With r2SCAN, we obtain for Pt2S3Te (P3m1) a density of states within about 0.4 eV of the Fermi energy of 0.211 states/eV per atom.
With PBE, we obtain for substitutional platinum (PtAg) (site 2 of 2) in 4H-silver (x_Pt = 2.78%) a density of states within about 0.4 eV of the Fermi energy of 0.273 states/eV per atom.
With PBE, we obtain for a phosphorus substitutional on silicon (PSi) in ordered Sn0.875Si0.125 (No. 215) (1-in-4 replacement) a density of states within about 0.4 eV of the Fermi energy of 0.125 states/eV per atom.
With revTPSS, we obtain for WAl5 (No. 182) a density of states within about 0.4 eV of the Fermi energy of 0.187 states/eV per atom.
With GFN1-xTB (tight binding), we obtain for Si4Ge2CSn (No. 156) a density of states within about 0.4 eV of the Fermi energy of 0.211 states/eV per atom, a largest normal-mode wavenumber at the simulation cell's Brillouin-zone center of 513.8 1/cm and an alloy formation enthalpy from the P3m1 parent compounds Si4Ge3Sn and Si4C3Sn of 177.8 meV atom⁻¹.
With LDA, we obtain for Ni4AgCuSnSb (No. 119) a density of states within about 0.4 eV of the Fermi energy of 0.536 states/eV per atom.
Calculations on BaAl2 (No. 227) with PBEsol yield a density of states within about 0.4 eV of the Fermi energy of 0.494 states/eV per atom.
With PBEsol, we obtain for Th8Cd3Cu (No. 89) a density of states within about 0.4 eV of the Fermi energy of 1.219 states/eV per atom.
Calculations on Pt2Si (P31m) with PBE yield a density of states within about 0.4 eV of the Fermi energy of 0.199 states/eV per atom.
Calculations on a neutral missing platinum atom (VPt) in TiPt2Se6 (No. 164) (supercell of 36 atoms) with optB88-vdW yield a density of states within about 0.4 eV of the Fermi energy of 0.408 states/eV per atom.
Calculations on HfTa2C3 (No. 10) with PBEsol yield a density of states within about 0.4 eV of the Fermi energy of 0.286 states/eV per atom.
Calculations on a lead substitutional on zirconium (PbZr) (3-fold site) in ZrMoN2 (No. 174) (x_Pb = 16.7%) with LDA yield a density of states within about 0.4 eV of the Fermi energy of 0.376 states/eV per atom.
Calculations on TiW (No. 65) with LDA yield a density of states within about 0.4 eV of the Fermi energy of 1.200 states/eV per atom.
With AM05, we obtain for a neutral missing germanium atom (VGe) (next to 3 C) in Ge3C (No. 186) (supercell of 32 atoms) (remark: doubtful) a density of states within about 0.4 eV of the Fermi energy of 0.196 states/eV per atom.
With PBE, we obtain for NaAgSc2TeSe3 (Pmmm) a density of states within about 0.4 eV of the Fermi energy of 0.269 states/eV per atom.
Calculations on an oxygen substitutional on nitrogen (ON) (site 2 of 4) in HfZr5N6 (No. 10) (1-in-12 replacement) with PBEsol yield a density of states within about 0.4 eV of the Fermi energy of 0.323 states/eV per atom.
With LDA, we obtain for Hf2Ti2NbC3N2 (Imm2) a density of states within about 0.4 eV of the Fermi energy of 0.313 states/eV per atom.
Calculations on neutral antisite vanadium on the magnesium sublattice in MgVPBr (No. 123) (supercell of 32 atoms) with PBE (remark: doubtful) yield a density of states within about 0.4 eV of the Fermi energy of 0.653 states/eV per atom and a DOS spin polarization near EF of 13.10 %.
With PBEsol, we obtain for a cobalt substitutional on ruthenium (CoRu) (next to 3 Pt and 9 Ru) in Ru2RhPt (No. 156) (x_Co = 25%) a density of states within about 0.4 eV of the Fermi energy of 1.246 states/eV per atom, a DOS spin polarization near EF of -5.38 %, a total magnetic moment per cell of 2.041 μ_B and a maximum local spin moment of 1.592 μ_B.
With LDA, we obtain for cubic rhenium trioxide (remark: doubtful) a density of states within about 0.4 eV of the Fermi energy of 0.248 states/eV per atom.
With PW91, we obtain for neutral interstitial arsenic (As_i) in GaAl5As6 (No. 12) (supercell of 36 atoms) a density of states within about 0.4 eV of the Fermi energy of 0.224 states/eV per atom.
Calculations on Mg4InSb (R-3m) with rSCAN yield a density of states within about 0.4 eV of the Fermi energy of 0.185 states/eV per atom.
Calculations on pyrite-type rhodium ditelluride with rVV10 yield a density of states within about 0.4 eV of the Fermi energy of 0.640 states/eV per atom.
With LAK, we obtain for a zinc substitutional on palladium (ZnPd) in PtPdSi (No. 12) (1-in-8 replacement) a density of states within about 0.4 eV of the Fermi energy of 0.417 states/eV per atom.
With PBE, we obtain for bcc titanium a density of states within about 0.4 eV of the Fermi energy of 2.286 states/eV per atom.
With RPBE, we obtain for Pd2PtNi3Ge2Si (No. 6) a density of states within about 0.4 eV of the Fermi energy of 0.312 states/eV per atom and an alloy formation enthalpy from the Pm parent compounds Pt3Ni3Ge2Si and Pd3Ni3Ge2Si of -12.04 meV atom⁻¹.
Calculations on ordered W0.5Mo0.5Si2 (No. 67) with WC yield a density of states within about 0.4 eV of the Fermi energy of 0.114 states/eV per atom.
With PBE, we obtain for IrCo3 (P-6m2) a density of states within about 0.4 eV of the Fermi energy of 1.144 states/eV per atom, a DOS spin polarization near EF of -15.64 % and a maximum local spin moment of 1.730 μ_B.
Calculations on a strontium substitutional on calcium (SrCa) in CaIn2 (No. 194) (1-in-12 replacement) with PBE yield a density of states within about 0.4 eV of the Fermi energy of 0.205 states/eV per atom.
Calculations on a gold substitutional on nickel (AuNi) in Ni3Si (trinickel silicide) (No. 166) (16.7% Au doping, +1.2% biaxial strain in the (111) plane) with PBEsol yield a density of states within about 0.4 eV of the Fermi energy of 0.497 states/eV per atom.
With SCAN, we obtain for neutral antisite titanium on the niobium sublattice (TiNb) in TiNbCo4 (No. 216) (supercell of 24 atoms) a density of states within about 0.4 eV of the Fermi energy of 1.287 states/eV per atom.
Calculations on FePdPb4 (No. 97) with PBEsol yield a density of states within about 0.4 eV of the Fermi energy of 0.756 states/eV per atom, a DOS spin polarization near EF of -39.98 % and a maximum local spin moment of 2.613 μ_B.